Simulation summary

[r²SCAN+rVV10] interface between Mo(110) and SrMoO₃(110) (cubic perovskite type): work of separation = 2.84 J/m^2, adhesion work (no more than twice the surface energy of the metal) = 2.84 J/m^2, θc = 99 °, interfacial separation = 1.50 Å
[r²SCAN with HSE06 band edges] Hf₃La gate electrode on a-HfO₂ (remark: a learned potential made the glass; doubtful): hole barrier height = 4.515 eV
[r²SCAN+rVV10] Cu(110)/AlSb(110) (remark: this method failed a lab check: work of separation): work of separation = 2.20 J/m^2
[r²SCAN+rVV10] interface between Pd(111) and KCl(001) (rock salt type) (remark: this method failed a lab check: a work of adhesion's change between two substrates): work of separation = 0.55 J/m^2, adhesion work (no more than twice the surface energy of the metal) = 0.55 J/m^2, θc = 135 °
[r²SCAN+rVV10 with HSE06 band edges] ZnSnAs₂(100) deposited on MgSiAs₂(001) (remark: not checked against measurements): barrier height for holes going from ZnSnAs₂ to MgSiAs₂ = 0.49 eV, barrier height for electrons going from MgSiAs₂ to ZnSnAs₂ = -0.62 eV
[r²SCAN+rVV10] interface between RuAl(110) and ZnO(10−10) (wurtzite type) (remark: this method failed its lab check): work of separation = 1.90 J/m^2, adhesion work (no more than twice the surface energy of the metal) = 1.90 J/m^2, θc = 107 °
[r²SCAN+rVV10] bilayer of Mn₂NiSe₄ (remark: this method failed a lab check: work of separation): work of separation = 0.466 J/m^2
[r²SCAN+rVV10] P-421m BaS3(001) on P2/c ScNbO4(010): work of separation = 0.57 J/m^2, shortest interfacial contact distance = 2.60 Å, interface dipole potential = 0.53 eV
[HSE06 with spin–orbit coupling] In0.5625Al0.125Ga0.3125P/Al0.3125Ga0.6875As on GaAs0.8125Sb0.1875(001): barrier height for electrons going from In₀.₅₆₂₅Al₀.₁₂₅Ga₀.₃₁₂₅P to Al₀.₃₁₂₅Ga₀.₆₈₇₅As = 0.012 eV, barrier height for holes going from In₀.₅₆₂₅Al₀.₁₂₅Ga₀.₃₁₂₅P to Al₀.₃₁₂₅Ga₀.₆₈₇₅As = -0.386 eV, calculated Eg(In₀.₅₆₂₅Al₀.₁₂₅Ga₀.₃₁₂₅P) = 1.886 eV, calculated Eg(Al₀.₃₁₂₅Ga₀.₆₈₇₅As) = 1.512 eV
[r²SCAN+rVV10] RuO₂(110)/δ-NbN(100): work of separation = 3.02 J/m^2, shortest interfacial contact distance = 1.85 Å, contact potential difference Φ(RuO₂) − Φ(NbN) = 2.24 eV
[r²SCAN with hybrid band edges] a-Zr₀.₆Ge₀.₄O₂/4H-SiC insulator-semiconductor interface (remark: a learned potential made the glass): ΔEv (barrier for holes) = 2.58 eV
[r²SCAN+rVV10 with HSE06 band edges] Fe₃Si(110)/AlAs(110) (remark: this method failed a lab check: a barrier's change between two metals on one substrate): electron barrier height = 0.47 eV, hole barrier height = 1.51 eV
[r²SCAN+rVV10] interface between W(110) and MgF₂(110) (rutile type): interfacial separation = 2.19 Å
[r²SCAN+rVV10] hexagonal NbN(10-10)/tetragonal GeO₂(100): shortest interfacial contact distance = 2.05 Å, interface dipole potential = -1.16 eV
[r²SCAN+rVV10] Cu₂GeTe₃(010)/TeO₂(101): shortest interfacial contact distance = 1.96 Å, interface dipole potential = 0.17 eV
[r²SCAN+rVV10] ScTaO₄(110)/tetragonal GeO₂(100): work of separation = 1.20 J/m^2, shortest interfacial contact distance = 1.89 Å, interface dipole potential = -1.83 eV
[a dielectric-dependent hybrid with spin–orbit coupling] La₀.₅Y₀.₅ScO₃/SrZr₀.₅Sn₀.₅O₃ interface, pseudomorphic on SrZr₀.₅Sn₀.₅O₃(001) (remark: this method failed a lab check: barrier for electrons): barrier height for electrons going from La₀.₅Y₀.₅ScO₃ to SrZr₀.₅Sn₀.₅O₃ = -0.152 eV
[DFT-r2SCAN] PdSn on BeTe(001): interface energy = 0.90 J/m^2
[r²SCAN with HSE06's opening] SiO₂(amorphous)/HfO₂(largely crystalline) with a layer of 75% Mo–25% Ge mixed oxide (remark: a learned potential made the glass): calculated band gap of the slab = 3.068 eV
[r²SCAN+rVV10] Li₂Te(110)/CrN(100): work of separation = 0.58 J/m^2, shortest interfacial contact distance = 2.09 Å, interface dipole potential = 0.00 eV
[r²SCAN+rVV10] HoRh(100)/SrBi₂Ta₂O₉(100): shortest interfacial contact distance = 2.13 Å, interface dipole potential = -0.09 eV
[r²SCAN+rVV10] Ba₄Ta₂O₉(10-10)/CsCl(110): work of separation = 0.47 J/m^2, shortest interfacial contact distance = 2.81 Å, interface dipole potential = 0.12 eV
[HSE06 with spin–orbit coupling] In₀.₂₅Ga₀.₇₅As₀.₃₁₂₅Sb₀.₆₈₇₅/In₀.₃₁₂₅Al₀.₅Ga₀.₁₈₇₅Sb interface, pseudomorphic on InAs₀.₉₃₇₅Sb₀.₀₆₂₅(110): barrier height for electrons going from In₀.₂₅Ga₀.₇₅As₀.₃₁₂₅Sb₀.₆₈₇₅ to In₀.₃₁₂₅Al₀.₅Ga₀.₁₈₇₅Sb = 0.724 eV, barrier height for holes going from In₀.₂₅Ga₀.₇₅As₀.₃₁₂₅Sb₀.₆₈₇₅ to In₀.₃₁₂₅Al₀.₅Ga₀.₁₈₇₅Sb = -0.047 eV, calculated Eg(In₀.₂₅Ga₀.₇₅As₀.₃₁₂₅Sb₀.₆₈₇₅) = 0.266 eV, calculated Eg(In₀.₃₁₂₅Al₀.₅Ga₀.₁₈₇₅Sb) = 0.943 eV
[r²SCAN+rVV10] AuSn(10-11)/Y₂C(0001): work of separation = 2.72 J/m^2, shortest interfacial contact distance = 2.84 Å, contact potential difference Φ(AuSn) − Φ(Y₂C) = 0.61 eV
[r²SCAN+rVV10] SrO(100)/La₂SiO₅(100): work of separation = 1.15 J/m^2, shortest interfacial contact distance = 2.43 Å, interface dipole potential = -0.06 eV
[DFT-HSE06] Si in place of In at the interface of TiN(001) on InP(001), 1.43×10¹⁴ per cm² (remark: the Fermi level reaches a band edge; an idealized interface; the same calculation in r2SCAN failed its lab check on Si and Ge): n-type Schottky barrier height = -0.49 eV, ΦBp = 1.84 eV
[r²SCAN+rVV10] PdHg(111)/Ga₃PO₇(11-20) (remark: this method failed a lab check: work of separation): work of separation = 1.47 J/m^2
[r²SCAN+rVV10] c-BN(110) deposited on cubic C(110), lattice match 2 (remark: this method missed its lab check): barrier height for electrons going from C to BN = -0.84 eV
[DFT-r2SCAN] VPd₃ on β-Ga₂O₃(010): interface energy = 1.25 J/m^2
[r²SCAN+rVV10] CuInSe₂(110) deposited on CuGaSe₂(110): barrier height for holes going from CuInSe₂ to CuGaSe₂ = 0.05 eV
[r²SCAN+rVV10] MgSiAs₂(101)/TiCoSb(110): work of separation = 1.72 J/m^2, shortest interfacial contact distance = 2.26 Å, interface dipole potential = -0.25 eV
[r²SCAN+rVV10 with HSE06 band edges] Fd-3m PrPt2(100) on Pnma Sb2Se3(100) (remark: this method failed a lab check: a barrier's change between two metals on one substrate; 4f levels left out): electron barrier height = 0.67 eV, hole barrier height = 0.67 eV